Computed values

In3O4 (Fd-3m), (311)-oriented surface by r2SCAN+rVV10 -> work function 3.94 eV
AgGa3 (R-3m), (10-14) surface by r²SCAN -> work function 4.21 eV
AgMgLi2 (Fm-3m), (210)-oriented surface by r²SCAN -> work function 3.22 eV
Mg2HfZr3N6 (P-1), (10-3) surface by r²SCAN -> work function 2.18 eV
MgHg2 (I4/mmm), (211) surface by r²SCAN -> work function 4.02 eV
tetragonal WSi2 (I4/mmm), (103)-oriented surface by r²SCAN -> work function 4.55 eV [measured: WSi2 (I4/mmm): work function 4.7 eV (300 K)]
AlB2 (P6/mmm), (0001)-oriented surface by r²SCAN -> work function 4.85 eV
Co4YLu (P-3m1), (0001)-oriented surface by r²SCAN -> work function 2.60 eV